First-principles data

At the r2SCAN meta-GGA level, BiTlF6 (space group Fm-3m) (+1.2% uniaxial strain along [001]) (remark: doubtful) shows a hole eff. mass (directional harmonic avg.) of 0.746 m_e.
At the r2SCAN meta-GGA level, Mg3Zn3S5Se (space group P1) (-1.2% uniaxial strain along [100]) shows a hole eff. mass (directional harmonic avg.) of 0.672 m_e, a strain energy E_s of 0.703 meV per atom and a uniaxial stress (tension positive) of -0.834 GPa.
According to WC, Y2InGaC2O2 (space group P3m1) has a hole eff. mass (directional harmonic avg.) of 0.562 m_e.
According to HSE06 hybrid DFT, Ca2SeF2 (space group P-3m1) (on the lattice of Ca2SF2) (remark: doubtful) has a hole eff. mass (directional harmonic avg.) of 0.806 m_e.